First-principles data

Rhenium at a substitutional site (Re_{Ge}) in Ge (germanium) (charge -1) was studied in PBEsol (remark: the host's gap nearly or wholly closes in this functional), where its longitudinal force constant Φ_L(Re–Ge) for the 4 Ge atoms nearest to Re equals 12.0 eV/Å².